First-principles data

We ran LAK on r2SCAN geometries on a Ga atom (bonded to 4 O; 3.35 Å from the defect) at interstitial H (charge -1; as H on metal; nearest metals Zn at 1.7 Å, Zn at 1.8 Å, Ga at 3.3 Å, In at 3.5 Å and In at 3.6 Å) in low-density a-InGaZnO₄ (ρ = 5.24 g/cm³) (remark: such values missed their lab check; a learned potential made the glass; usually not the lowest form at this charge; includes a lasting rearrangement of the glass; the sign means little, as η is near 1) and found that its quadrupole interaction constant C_Q of the ⁷¹Ga nucleus is 14.6 MHz.